Calculated properties

Calculations on GdCoC2 (Amm2) with r2SCAN+rVV10 yield a density of 8.22 g/cm³, an energy above competing phases of 13 meV/atom, a cohesive energy of 6.53 eV/atom and a states at Fermi level of 0.32 per eV per atom.
Calculations on BaHf(BO3)2 (No. 166) with DFT (r2SCAN) yield a density of 5.54 g/cm³, an energy above competing phases of 8 meV/atom and a cohesive energy of 6.98 eV/atom.
Calculations on Ti2TcGa (P4/mmm) with DFT (r2SCAN) yield a density of 7.17 g/cm³, an energy above competing phases of 37 meV/atom, a cohesive energy of 5.20 eV/atom and a states at Fermi level of 0.27 per eV per atom.
Calculations on LiRuO3 (No. 161) with DFT (r2SCAN) yield a density of 5.39 g/cm³ and a cohesive energy of 4.75 eV/atom.